DFT results

Within DFT-r2SCAN, monoclinic Sr₂ZrTiO₆ (P2₁/c) is found to have an electronic permittivity of 4.84, a lowest optical vibration at Γ of 65 cm⁻¹, a highest vibration at Γ, with the longitudinal shift of 814 cm⁻¹ and a mean frequency of the polar vibrations of 142 cm⁻¹.
Within DFT-PBEsol, rhombohedral LiLa₂SbO₆ (R3̄) is found to have an electronic permittivity of 4.66, a lowest optical vibration at Γ of -40 cm⁻¹ and a highest vibration at Γ, with the longitudinal shift of 674 cm⁻¹.
Within DFT-r2SCAN, orthorhombic Na₂BeCl₄ (Pmn2₁) is found to have an electronic permittivity of 2.18, a lowest optical vibration at Γ of 23 cm⁻¹ and a highest vibration at Γ, with the longitudinal shift of 584 cm⁻¹.
Within DFT-r2SCAN, monoclinic AgBiS₂ (C2/m) is found to have an electronic permittivity of 12.81, a lowest optical vibration at Γ of 16 cm⁻¹, a highest vibration at Γ, with the longitudinal shift of 271 cm⁻¹ and a mean frequency of the polar vibrations of 30 cm⁻¹.
orthorhombic RbBiTi₂O₆ (Amm2) was studied in DFT (LDA), where its electronic permittivity equals 5.73, its lowest optical vibration at Γ equals 69 cm⁻¹ and its highest vibration at Γ, with the longitudinal shift equals 888 cm⁻¹.
monoclinic KCu₂NbS₄ (P2) was studied in DFT-r2SCAN, where its electronic permittivity equals 4.81.
Within DFT-r2SCAN, monoclinic Hg₃OCl (C2/c) is found to have an electronic permittivity of 6.52, a lowest optical vibration at Γ of 17 cm⁻¹, a highest vibration at Γ, with the longitudinal shift of 526 cm⁻¹ and a mean frequency of the polar vibrations of 38 cm⁻¹.
orthorhombic Li₄TaAs₃ (Ibca) was studied in DFT-r2SCAN, where its electronic permittivity equals 8.07, its lowest optical vibration at Γ equals 59 cm⁻¹ and its highest vibration at Γ, with the longitudinal shift equals 411 cm⁻¹.
BiNbO4 (Cmc21) was studied in DFT-HSE06, where its electronic permittivity equals 5.32, its lowest optical vibration at Γ equals -110 cm⁻¹ and its highest vibration at Γ, with the longitudinal shift equals 974 cm⁻¹.
Li3VO4 (P-43m) was studied in DFT-r2SCAN, where its electronic permittivity equals 3.05, its lowest optical vibration at Γ equals 258 cm⁻¹ and its highest vibration at Γ, with the longitudinal shift equals 917 cm⁻¹.
Within DFT-r2SCAN, orthorhombic TlBeF₃ (Cmc2₁) is found to have an electronic permittivity of 2.61, a lowest optical vibration at Γ of 40 cm⁻¹ and a highest vibration at Γ, with the longitudinal shift of 959 cm⁻¹.
In experiments on NaI (Fm-3m), the electronic permittivity is 2.93. hexagonal NaI (P6₃/mmc) was studied in DFT-r2SCAN, where its electronic permittivity equals 2.70.
Ba6B14O27 (C2) was studied in DFT-r2SCAN, where its electronic permittivity equals 2.63, its lowest optical vibration at Γ equals 13 cm⁻¹ and its highest vibration at Γ, with the longitudinal shift equals 1567 cm⁻¹.
orthorhombic Rb₅K₇Se₆ (Amm2) was studied in DFT-r2SCAN, where its electronic permittivity equals 3.48.
Within DFT-r2SCAN, tetragonal SmBiV₂O₈ (I4̄m2) is found to have an electronic permittivity of 4.63, a lowest optical vibration of 80 cm⁻¹, a highest vibration at Γ, with the longitudinal shift of 945 cm⁻¹ and a width of negative permittivity between 770 and 1250 cm⁻¹ of 112 cm⁻¹.
Within DFT-r2SCAN, rhombohedral TlLaO₂ (R3̄m) is found to have an electronic permittivity of 5.91, a lowest optical vibration of -38 cm⁻¹ and a top vibration frequency of 430 cm⁻¹.
Within DFT-r2SCAN, hexagonal Ba₂MgCl₆ (P6̄2m) is found to have an electronic permittivity of 3.30.
Within DFT-r2SCAN, monoclinic K₂W₄O₁₃ (C2) is found to have an electronic permittivity of 3.70, a lowest optical vibration at Γ of 65 cm⁻¹, a highest vibration at Γ, with the longitudinal shift of 984 cm⁻¹ and a mean frequency of the polar vibrations of 208 cm⁻¹.
Within DFT-r2SCAN, cristobalite-type BAsO₄ (I4̄) is found to have an electronic permittivity of 2.85, a lowest optical vibration of 216 cm⁻¹, a highest vibration at Γ, with the longitudinal shift of 1112 cm⁻¹ and a width of negative permittivity between 770 and 1250 cm⁻¹ of 177 cm⁻¹.
Cs2AgBiI6 (I4/m) was studied in DFT-r2SCAN, where its electronic permittivity equals 5.67.
In the lab, MoO3 (Pnma) shows an electronic permittivity of 5.31. MoO3-II (P21/m) was studied in DFT-r2SCAN, where its electronic permittivity equals 5.07.
Within DFT-r2SCAN, AuC4N3 (P21/m) is found to have an electronic permittivity of 3.63.
cubic LiNbRhAl (F4̄3m) was studied in DFT-r2SCAN, where its electronic permittivity equals 25.00, its lowest optical vibration at Γ equals 210 cm⁻¹ and its highest vibration at Γ, with the longitudinal shift equals 460 cm⁻¹.
rhombohedral NaGeP (R3m) was studied in DFT-r2SCAN, where its electronic permittivity equals 9.00.
Within DFT-r2SCAN, rhombohedral Rb₂Cd₂W₃O₁₂ (R3) is found to have an electronic permittivity of 2.87, a lowest optical vibration at Γ of 30 cm⁻¹ and a highest vibration at Γ, with the longitudinal shift of 977 cm⁻¹.
CaSnSiO5 (C2/c) was studied in DFT-r2SCAN, where its electronic permittivity equals 3.21, its lowest optical vibration at Γ equals 17 cm⁻¹ and its highest vibration at Γ, with the longitudinal shift equals 1005 cm⁻¹.
Within DFT-r2SCAN, monoclinic CaCd(SeCN)₄ (C2) is found to have an electronic permittivity of 3.59, a lowest optical vibration at Γ of 25 cm⁻¹ and a highest vibration at Γ, with the longitudinal shift of 2188 cm⁻¹.
As measured, PbWO4 (I41/a) has an electronic permittivity of 4.3 (single crystal, in the basal plane, 293 K, infrared reflectivity oscillator fit). Within DFT-r2SCAN, tetragonal PbWO₄ is found to have an electronic permittivity of 4.57, a lowest optical vibration at Γ of 59 cm⁻¹, a highest vibration at Γ, with the longitudinal shift of 918 cm⁻¹ and a mean frequency of the polar vibrations of 76 cm⁻¹.
LaBO3 (R3m) was studied in DFT-r2SCAN, where its electronic permittivity equals 3.75, its lowest optical vibration at Γ equals 114 cm⁻¹, its highest vibration at Γ, with the longitudinal shift equals 1391 cm⁻¹ and its mean frequency of the polar vibrations equals 185 cm⁻¹.
InSnBr3 (R3c) was studied in DFT-r2SCAN, where its electronic permittivity equals 5.24.
orthorhombic TiTaO₄I (Pmm2) was studied in DFT-r2SCAN, where its electronic permittivity equals 6.51.
triclinic Sr₃Ru(CN)₄ (P1) was studied in DFT-r2SCAN, where its electronic permittivity equals 5.14.